We ran r²SCAN on monoclinic Rb5CsC2O6F2 (space group Pm) and found that its mean distance d_avg of the 8 nearest atoms from the Cs site is 3.074 Å.